DFT results

HSEsol run on ScCo₂NiC (scandium cobalt nickel carbide) (P4/mmm), neutral scandium on the nickel site, cell size N_atoms = 30 finished: DOS within ~0.4 eV of EF = 0.257 states/eV per atom
TASK run on InB₄N₄P (R3m) finished: DOS within ~0.4 eV of EF = 0.113 states/eV per atom
MS-PBEl run on TaNbC (tantalum niobium carbide) (P3m1), scandium incorporated on the niobium sublattice (site 4 of 5), 20% Sc doping finished: DOS within ~0.4 eV of EF = 0.467 states/eV per atom
DFT (PBEsol) run on intermetallic FePtNi (P4mm), neutral vacant platinum site (next to 5 Fe and 8 Pt), cell size N_atoms = 24 finished: DOS within ~0.4 eV of EF = 1.276 states/eV per atom, spin polarisation near the Fermi level = -36.17 %, total spin magnetic moment of the cell = 28.62 Bohr magnetons, largest single-site spin moment (m_max) = 2.827 Bohr magnetons
OFR2 run on SnTiS₂Se₂ (P1̄) finished: DOS within ~0.4 eV of EF = 0.233 states/eV per atom
DFT (PBEsol) run on Sc₂TiNbGe₂ (scandium titanium niobium germanide) (P4̄m2), yttrium incorporated on the scandium sublattice, 1/8 substitution finished: DOS within ~0.4 eV of EF = 0.786 states/eV per atom
rVV10 run on Sn4GeSe10 (P-3m1), Pb substituting for Sn (site 2 of 2), 1 in 12 (remark: doubtful: it relaxed to a cell whose proportions differ from the given one's by over 8%) finished: DOS within ~0.4 eV of EF = 0.349 states/eV per atom
DFT (r2SCAN) run on intermetallic Zr₃Pd₂Zn (P4mm) finished: DOS within ~0.4 eV of EF = 0.762 states/eV per atom
r2SCAN+SOC run on Zr3In2Al (P4/mmm) finished: DOS within ~0.4 eV of EF = 0.629 states/eV per atom
DFT (r2SCAN) run on intermetallic V₃Rh₂ (Fmmm) finished: DOS within ~0.4 eV of EF = 1.049 states/eV per atom
DFT-LDA run on intermetallic Ni₄Cu₃Al (Pmm2) finished: DOS within ~0.4 eV of EF = 0.796 states/eV per atom
optB86b-vdW run on intermetallic Pd₃AgCu₂ (P4/mmm), neutral silver on the copper site, cell size N_atoms = 24 finished: DOS within ~0.4 eV of EF = 1.023 states/eV per atom
DFT (r2SCAN) run on intermetallic SrCu₃ (C2/m), barium incorporated on the strontium sublattice (20-fold site), 1/9 substitution finished: DOS within ~0.4 eV of EF = 0.446 states/eV per atom
optB88-vdW run on ordered Sn₀.₅Ge₂.₅C (P1), neutral germanium on the carbon site (next to 4 Ge), cell size N_atoms = 32 finished: DOS within ~0.4 eV of EF = 0.034 states/eV per atom
DFT (PBEsol) run on rhombohedral Ir₃Te₈, iodine incorporated on the tellurium sublattice (4-fold site), 1/32 substitution finished: DOS within ~0.4 eV of EF = 0.304 states/eV per atom
r2SCAN+rVV10 run on intermetallic HfNi₂Cu (I4/mmm) finished: DOS within ~0.4 eV of EF = 0.384 states/eV per atom
DFT (PBEsol) run on WC-type niobium nitride (P6̄m2), lithium incorporated on the niobium sublattice, 1/18 substitution finished: DOS within ~0.4 eV of EF = 0.253 states/eV per atom
DFT (r2SCAN) run on intermetallic IrRh₂Zn (I4̄m2), neutral iridium on the rhodium site (site 1 of 2), cell size N_atoms = 32 finished: DOS within ~0.4 eV of EF = 0.730 states/eV per atom
hybrid DFT (HSE06) run on V2AlC MAX phase (P63/mmc), Cu substituting for V, 1 in 16 finished: DOS within ~0.4 eV of EF = 0.385 states/eV per atom
SOGGA run on CsCl-type VRu, bismuth incorporated on the ruthenium sublattice, 1/16 substitution finished: DOS within ~0.4 eV of EF = 1.439 states/eV per atom
DFT-LDA run on intermetallic Li₅Tl₂ (R3̄m), cadmium incorporated on the thallium sublattice, 1/8 substitution finished: DOS within ~0.4 eV of EF = 0.357 states/eV per atom
hybrid DFT (HSE06) run on intermetallic Cu₃Sn (P6₃/mmc), iron incorporated on the tin sublattice, 1/6 substitution finished: DOS within ~0.4 eV of EF = 0.239 states/eV per atom, spin polarisation near the Fermi level = -6.50 %, total spin magnetic moment of the cell = 3.543 Bohr magnetons, largest single-site spin moment (m_max) = 3.553 Bohr magnetons
DFT (r2SCAN) run on intermetallic LuCr₄Al₈ (I4/mmm) finished: DOS within ~0.4 eV of EF = 0.530 states/eV per atom, spin polarisation near the Fermi level = -7.23 %
WC run on Zr5N5O2 (C2/m) finished: DOS within ~0.4 eV of EF = 0.129 states/eV per atom